First-principles data

[rev-vdW-DF2] Nb5WC2N4 (space group Imm2): density of states within about 0.4 eV of the Fermi energy = 0.322 states/eV per atom